| Crystal | Space group | Case | Theory | Result | expt. |
|---|---|---|---|---|---|
| rock-salt GaN | Fm3̄m | Al replacing Ga, doped with 6.25% aluminum | GW (G0W0@r2SCAN) | calculated maximum gap around the Fermi energy 1.906 eV; calculated energy of the lowest unoccupied state relative to the highest occupied state 1.906 eV | undoped GaN (P63mc): band gap 3.3 eV (298 K) |
| HgWO4 | C2/c | Zn substituting for Hg, 1 in 4 | GGA-PBEsol | calculated maximum gap around the Fermi energy 2.352 eV; calculated energy of the lowest unoccupied state relative to the highest occupied state 2.352 eV | - |
| CaNi₄O₈ | R3̄m | As replacing Ni (site 1 of 2), on 1 of 8 sublattice sites | HSE | calculated maximum gap around the Fermi energy 1.756 eV; calculated energy of the lowest unoccupied state relative to the highest occupied state 1.756 eV; total magnetic moment per cell 5 μB; largest local spin magnetic moment μ_spin 1.701 μB | - |
| cubic BaSnO3 | Pm-3m | Mg substituting for Sn, 1 in 8 | r2SCAN+rVV10 | calculated maximum gap around the Fermi energy 2.239 eV; calculated energy of the lowest unoccupied state relative to the highest occupied state 0.000 eV | undoped BaSnO3 (perovskite, Pm-3m): band gap 3.1 eV |
| CsRbLa2O4 | P-6m2 | Sr substituting for La, 1 in 8 | HSE | calculated maximum gap around the Fermi energy 3.994 eV; calculated energy of the lowest unoccupied state relative to the highest occupied state 0.000 eV; total magnetic moment per cell 1 μB; largest local spin magnetic moment μ_spin 0.147 μB | - |
| CdMgO₄Zn₂ | P4̄2m | - | AM05+U | calculated maximum gap around the Fermi energy 1.308 eV; calculated energy of the lowest unoccupied state relative to the highest occupied state 1.308 eV | - |
| 2H-S₂Sn | - | Te replacing S, on 1 of 18 sublattice sites | HSE06+D3(BJ) | calculated maximum gap around the Fermi energy 1.820 eV; calculated energy of the lowest unoccupied state relative to the highest occupied state 1.820 eV | S2Sn (P-3m1): band gap 2.28 eV (single crystal, p-type, halogen-free vapor transport, 5% excess sulfur) |
| AsB₄PSb₂ | I4̄2m | neutral Sb on the P site, 40-atom host supercell | GGA-PBEsol | calculated maximum gap around the Fermi energy 0.686 eV; calculated energy of the lowest unoccupied state relative to the highest occupied state 0.686 eV | - |